Simulation summary

## Na9Sr3Ni3MoF24 (space group P1), element: Na
r²SCAN results
E<sub>hull</sub> after complete Na extraction: 45 meV per atom

## Na8Sr3MgNi4F24 (space group P1), element: Na
r2SCAN+U results
E<sub>hull</sub> after complete Na extraction: 70 meV per atom

## monoclinic Na<sub>2</sub>MnSO<sub>4</sub>F<sub>2</sub> (space group C2/c), element: Na
r²SCAN results
E<sub>hull</sub> after complete Na extraction: 86 meV per atom